Computed values

The point defect Ni_Co (6-fold site) in CaCu5-type Co5Y (6.67% Ni substitution) was studied in DFT-PBEsol, where its lattice constant a equals 4.828 Å, its lattice constant c equals 3.895 Å, its mean distance from the doped site to its 6 nearest neighbours equals 2.395 Å and its change in volume per atom equals 0.039 %.